1. Ti$_3$PtN (space group Pm$\bar{3}$m, cubic), on the lattice of Cr3PtN: r²SCAN mean distance to the nearest neighbour 2.061 Å, mean distance from the Ti site to its 2 nearest neighbours 1.904 Å
2. RhCu (space group P4mm, tetragonal), on the lattice of PtCu: r²SCAN mean distance to the nearest neighbour 2.607 Å, mean distance from the Rh site to its 12 nearest neighbours 2.686 Å
3. NbCr$_3$ (space group Immm, orthorhombic), on the lattice of VCr3: r²SCAN mean distance to the nearest neighbour 2.448 Å, mean distance from the Nb site to its 8 nearest neighbours 2.500 Å
4. ScZnGa$_5$ (space group P4/mmm, tetragonal), on the lattice of YZnGa5: r²SCAN mean distance to the nearest neighbour 2.722 Å, mean distance from the Sc site to its 14 nearest neighbours 3.061 Å
5. Zr$_2$VMn (space group R$\bar{3}$m, rhombohedral), on the lattice of Zr2VW: PBEsol mean distance to the nearest neighbour 2.859 Å, mean distance from the Mn site to its 8 nearest neighbours 2.867 Å
6. ordered Ba$_{0.75}$Ca$_{0.25}$ (space group P4/mmm, tetragonal), on the lattice of Ba3Sr: r²SCAN mean distance to the nearest neighbour 4.282 Å, mean distance from the Ca site to its 8 nearest neighbours 4.226 Å
7. Ta6AgPd3 (space group Amm2), on the lattice of Ta6AgAu3: r²SCAN mean distance to the nearest neighbour 2.791 Å, mean distance from the Pd site to its 14 nearest neighbours 3.010 Å
8. Rb$_2$Cu$_2$HfS$_4$ (space group C222, orthorhombic), +3% uniaxial strain along [001], other dimensions held: HSE06 mean distance to the nearest neighbour 2.649 Å, shortest distance from Hf to its first shell of neighbours 2.382 Å, longest distance from Hf to its first shell of neighbours 2.382 Å